DFT-HSE06 run on •Si≡O3 center with S added close to the SiO2/4H-SiC{0001} interface, in a-SiO2 4.6 Å from interface 1, the Si-face 4H-SiC(0001)/a-SiO2 interface (remark: one site in one model; a lower structure may be missing; this method missed its lab check) finished: Et − Ev (0/-1), 4H-SiC = 1.88 eV